DFT results

potassium lithium phosphide (K2LiP) (Cmcm) by r2SCAN+rVV10 → mean Bader basin volume (K) 24.0 Å³, mean Bader basin volume (Li) 4.6 Å³, mean Bader basin volume (P) 59.3 Å³
Ba-Ag compound BaAg (Pnma) by r2SCAN → mean Bader basin volume (Ba) 34.0 Å³, mean Bader basin volume (Ag) 38.2 Å³
Mg-Pd-Au-In compound Mg3Pd2AuIn3 (P-62m) by r2SCAN → mean Bader basin volume (Mg) 6.1 Å³, mean Bader basin volume (Pd) 24.4 Å³, mean Bader basin volume (Au) 31.6 Å³, mean Bader basin volume (In) 23.1 Å³
Ca-Pd-Pb compound CaPdPb (Pnma) by r2SCAN → mean Bader basin volume (Ca) 14.6 Å³, mean Bader basin volume (Pd) 27.0 Å³, mean Bader basin volume (Pb) 29.7 Å³
Fe7(P6TeO24)(PO4)6 (P1) by r2SCAN+U → mean Bader basin volume (Fe) 7.2 Å³, mean Bader basin volume (P) 2.8 Å³, mean Bader basin volume (Te) 8.1 Å³, mean Bader basin volume (O) 15.7 Å³
K3Mn2Cl2F5 (I4/mmm) by r2SCAN+U → mean Bader basin volume (K) 19.0 Å³, mean Bader basin volume (Mn) 10.0 Å³, mean Bader basin volume (Cl) 32.3 Å³, mean Bader basin volume (F) 15.0 Å³
Sn3Sb4 (R-3m) by r2SCAN+rVV10 → mean Bader basin volume (Sn) 26.6 Å³, mean Bader basin volume (Sb) 31.1 Å³
lanthanum titanium platinum germanide (La2TiPt3Ge4) (P-4m2) by r2SCAN → mean Bader basin volume (La) 21.3 Å³, mean Bader basin volume (Ti) 11.9 Å³, mean Bader basin volume (Pt) 24.0 Å³, mean Bader basin volume (Ge) 17.7 Å³
Mg-Rh-Ir compound MgRh2Ir (Cmmm) by r2SCAN → mean Bader basin volume (Mg) 5.0 Å³, mean Bader basin volume (Rh) 17.2 Å³, mean Bader basin volume (Ir) 17.4 Å³
La-Ru-Ir compound La12RuIr6 (R-3) by r2SCAN → mean Bader basin volume (La) 26.6 Å³, mean Bader basin volume (Ru) 32.9 Å³, mean Bader basin volume (Ir) 37.6 Å³
C10H7F2N3O (P-1) by r2SCAN+rVV10 → mean Bader basin volume (C) 9.2 Å³, mean Bader basin volume (H) 5.7 Å³, mean Bader basin volume (O) 17.3 Å³, mean Bader basin volume (N) 13.9 Å³, mean Bader basin volume (F) 15.1 Å³
CmAs (Fm-3m) by r2SCAN+rVV10 → mean Bader basin volume (Cm) 20.9 Å³, mean Bader basin volume (As) 30.7 Å³
C17H14N2O (P-1) by r2SCAN+rVV10 → mean Bader basin volume (C) 10.3 Å³, mean Bader basin volume (H) 6.5 Å³, mean Bader basin volume (O) 15.2 Å³, mean Bader basin volume (N) 17.0 Å³
zirconium telluride (Zr2Te3) (C2/c) by r2SCAN+rVV10 → mean Bader basin volume (Zr) 15.7 Å³, mean Bader basin volume (Te) 36.3 Å³
RbMgSbSe3 (P21/m) by r2SCAN+rVV10 → mean Bader basin volume (Rb) 28.6 Å³, mean Bader basin volume (Mg) 6.5 Å³, mean Bader basin volume (Sb) 23.6 Å³, mean Bader basin volume (Se) 40.3 Å³
Ni-Rh-Ir compound NiRh6Ir (P4/mmm) by r2SCAN → mean Bader basin volume (Ni) 10.5 Å³, mean Bader basin volume (Rh) 13.7 Å³, mean Bader basin volume (Ir) 15.0 Å³